Simulation summary

With HSE06, we obtain for the (H_i + W_Hf) complex in baddeleyite-type HfO2 (net spin moment: 1 μB for charge -2, 0 μB for charge -3) (remark: the host also self-traps holes; such energies were too low in their lab check) a vertical emission energy for radiative hole capture at charge state -3 of 4.32 eV.
With HSE06, we obtain for a Ta_Ga center in monoclinic Ga2O3 (Ga site type: 6 × O at mean 2.00 Å, spin polarization 0 μB at q = +2 and 1 μB at q = +1) (remark: the host also self-traps holes; such energies were too low in their lab check) a vertical emission energy for radiative hole capture at charge state +1 of 2.79 eV.
Calculations on the (V_O + V_O) complex in alpha-Al2O3 (space group R-3c) (net spin moment: 0 μB for charge +2, 1 μB for charge +1) with r2SCAN (remark: such energies were too low in their lab check) yield a vertical PL energy, conduction band electron captured by the defect at q = +2 of 3.14 eV, a vertical optical ionization energy, electron to the conduction band, initial charge state +1 of 5.36 eV, a vertical emission energy for radiative hole capture at charge state +1 of 1.79 eV and a vertical valence-band-to-defect transition energy, initial charge +2 of 4.01 eV.
Calculations on the (Li_i + Pt_Si) complex in Si (net spin moment: 1 μB for charge 0, 2 μB for charge -1) with HSE06 (remark: the spin is unsure; such energies were too low in their lab check) yield a vertical PL energy, conduction band electron captured by the defect at q = 0 of 0.12 eV, a vertical optical ionization energy, electron to the conduction band, initial charge state -1 of 0.34 eV, a vertical emission energy for radiative hole capture at charge state -1 of 0.80 eV and a vertical valence-band-to-defect transition energy, initial charge 0 of 1.02 eV.
Calculations on the (V_In + Ga_Zn) complex in monoclinic InGaZnO4 (space group P2/m) (ordered cation arrangement, at the In site with 6 O nearest neighbours, mean distance 2.19 Å, net magnetization 1 μB in charge state -1 and 0 μB in charge state -2) with HISS (remark: such values missed their lab check) yield a vertical PL energy, conduction band electron captured by the defect at q = -1 of 0.80 eV, a vertical optical ionization energy, electron to the conduction band, initial charge state -2 of 3.45 eV, a vertical emission energy for radiative hole capture at charge state -2 of 0.59 eV and a vertical valence-band-to-defect transition energy, initial charge -1 of 3.24 eV.
With HISS, we obtain for Sb on N's site in wurtzite AlN (space group P63mc) (net spin 0 μB at charge +4 and 1 μB at charge +3, in a metastable form at charge +3) (remark: one charge is never the lowest (negative U); the spin is unsure; a lower electronic state was found; an unsure charge correction; such values missed their lab check) a vertical PL energy, conduction band electron captured by the defect at q = +4 of 4.07 eV and a vertical valence-band-to-defect transition energy, initial charge +4 of 2.55 eV.
With DD-r2SCAN, we obtain for O on N's site next to a vacancy of N in beta-Si3N4 (space group P63/m) (on the N site with 3 Si neighbours at a mean 1.73 Å and the N site with 3 Si neighbours at a mean 1.74 Å, net spin 0 μB at charge +2 and 1 μB at charge +1, in a metastable form at charge +1) (remark: one charge is never the lowest (negative U); the pair isn't bound at some charges; such values missed their lab check) a vertical PL energy, conduction band electron captured by the defect at q = +2 of 2.37 eV, a vertical optical ionization energy, electron to the conduction band, initial charge state +1 of 4.31 eV, a vertical emission energy for radiative hole capture at charge state +1 of 2.65 eV and a vertical valence-band-to-defect transition energy, initial charge +2 of 4.58 eV.
With HISS, we obtain for a F_i center in alpha-quartz SiO2 (space group P3221) (net spin moment: 1 μB for charge 0, 0 μB for charge -1) (remark: such values missed their lab check) a vertical PL energy, conduction band electron captured by the defect at q = 0 of 3.66 eV, a vertical optical ionization energy, electron to the conduction band, initial charge state -1 of 8.00 eV, a vertical emission energy for radiative hole capture at charge state -1 of 0.97 eV and a vertical valence-band-to-defect transition energy, initial charge 0 of 5.31 eV.
With HISS, we obtain for a Mg_Zr center in monoclinic ZrO2 (space group P21/c) (net spin moment: 1 μB for charge -1, 0 μB for charge -2) (remark: one charge is never the lowest (negative U); the host also self-traps holes; such values missed their lab check) a vertical emission energy for radiative hole capture at charge state -2 of 0.13 eV and a vertical valence-band-to-defect transition energy, initial charge -1 of 3.21 eV.
With r2SCAN, we obtain for a Pt_C center in diamond (C) (M_tot = 0 μ_B at q = 0, M_tot = 1 μ_B at q = -1, metastable state at q = -1) (remark: the spin is unsure; such energies were too low in their lab check) a vertical PL energy, conduction band electron captured by the defect at q = 0 of 0.78 eV, a vertical optical ionization energy, electron to the conduction band, initial charge state -1 of 1.06 eV, a vertical emission energy for radiative hole capture at charge state -1 of 3.30 eV and a vertical valence-band-to-defect transition energy, initial charge 0 of 3.58 eV.